DFT results

Within r²SCAN, PtCo2 (space group C2/c) is found to have a magnetic moment of 1.43 μ_B/atom. Within r2SCAN+rVV10, PdGa2S4 (space group Imma) is found to have a ρ_calc of 4.74 g cm⁻³, an energy above the lowest-energy combination of other phases of 142 meV atom⁻¹ and a cohesive energy of 3.83 eV atom⁻¹.